Computed values

DFT (LDA) gives hexagonal CoFeNi2Pt2 (P-6m2) (1 + 1 superlattice) a magnetic moment per atom of 1.1 Bohr magnetons per atom. MVS gives tetragonal AlCu2FeS4 (I-4) a magnetic moment per atom of 0.6 Bohr magnetons per atom.